DFT results

Q: What does HSE06 give for a Ga vacancy near the interface of Al2SiO5 on GaN(0001) (3.5 Å into the GaN from interface 1, the Ga face, (0001), of GaN against Al2SiO5, at a site bonded to 4 N) (remark: one site in one model; a metastable level; includes a wider rearrangement of the stack; this method missed its lab check; includes rebonding)?
A: The Franck–Condon (vertical) charge transition level, +1 → 0, above the GaN valence band edge is 3.30 eV, the energy gained by relaxing the defect in charge state 0 from the geometry of charge state +1 is 0.99 eV, the Franck–Condon (vertical) charge transition level, 0 → +1, above the GaN valence band edge is 0.18 eV, the energy gained by relaxing the defect in charge state +1 from the geometry of charge state 0 is 2.13 eV and the ΔQ (+1/0) is 23.0 amu^½ Å.